PBE+U predicts that PrMnGeO5 (P-1) (remark: 4f levels left out) has a calculated gap between occupied and unoccupied bands at the sampled k-points (may overestimate the band gap, reported as 0 below 0.1 eV) of 1.21 eV. PBE predicts that K6Na3MnSb4 (P63/mmc) has a calculated gap between occupied and unoccupied bands at the sampled k-points (may overestimate the band gap, reported as 0 below 0.1 eV) of 0.00 eV. PBE+U predicts that Mg4Eu2SmAl7 (Immm) (remark: 4f levels left out) has a calculated gap between occupied and unoccupied bands at the sampled k-points (may overestimate the band gap, reported as 0 below 0.1 eV) of 0.00 eV. PBE+U gives Eu3Rh8C6 (Fmmm) a calculated gap between occupied and unoccupied bands at the sampled k-points (may overestimate the band gap, reported as 0 below 0.1 eV) of 0.00 eV.